Crystal; System; Method; Remark; Result
the reaction Al(C2H5)I2* → Al(C2H5)I* + I* on Al-terminated D023-ZrAl3(110); -; rev-vdW-DF2; this method puts whole depositions too far uphill; reaction energy for separately adsorbed reactants and products -0.24 eV
dissociation of adsorbed WO(C2H5)Cl3 into adsorbed WO(C2H4)Cl3 and H on W(110); -; RPBE//rev-vdW-DF2; this method puts whole depositions too far uphill; reaction energy for separately adsorbed reactants and products -0.70 eV
the reaction (Cp)* → CHCHCHCHCH* on Rh(100); -; r2SCAN+rVV10//rev-vdW-DF2; not checked against measurements; reaction energy for separately adsorbed reactants and products 0.43 eV
the reaction IrO(chd)* → Ir(chd)* + O* on Ir(100); chd: 1,3-cyclohexadiene; RPBE//rev-vdW-DF2; this method puts whole depositions too far uphill; reaction energy for separately adsorbed reactants and products -0.66 eV
the reaction AlCl* → Al* + Cl* on Al/Cu-terminated θ-CuAl2(101); -; RPBE//rev-vdW-DF2; this method puts whole depositions too far uphill; reaction energy for separately adsorbed reactants and products 0.17 eV
hydrogenated amorphous carbon (a-C:H) with 36% H (modelled as C96H54); reaction C-C + HBr → C-Br + H-C of one molecule with one C-C bond, mean over 2 typical bonds; r2SCAN+rVV10; "this method missed its lab check on reaction energies; the glass is a bond-switching model; many such bonds gave no path; at some sites the product is barely a minimum"; energy change on reaction, starting from the free gas and the gas-free glass (negative when favoured) 2.00 eV
splitting of surface-bound N2H4 into 2 surface-bound NH2 fragments on the (0001) face of ruthenium already carrying 2.0 CH2CHCHCH2 per square nanometer; 1.02 nm² cell; optB88-vdW//rev-vdW-DF2; not checked against measurements; reaction energy for separately adsorbed reactants and products -1.91 eV
adsorbed AlHCl → adsorbed AlCl + adsorbed H on η2-CuAl(001) with Al/Cu termination, lattice axes labelled so that b < c < a; -; optB88-vdW//rev-vdW-DF2; this method puts whole depositions too far uphill; reaction energy for separately adsorbed reactants and products 0.16 eV